Simulation summary

According to HSE06 (partly with r2SCAN force constants) + T-matrix and Boltzmann transport, a Zr_{C} center in 3C-silicon carbide (q = +2, off-site relaxation to a geometry resembling Zr_i + neighboring vacancy, w/o free-carrier scattering) (remark: the same calculation in r2SCAN missed its lab check on dopants that give free carriers; the defect's scattering is probably a little low; may not be converged in the phonon mesh; rough, as it's largely extrapolated to long waves; from a small supercell, whose images affect the defect strongly) has a lattice thermal conductivity at 300 K (1e21 defects/cm³) of 54.9 W/(m K).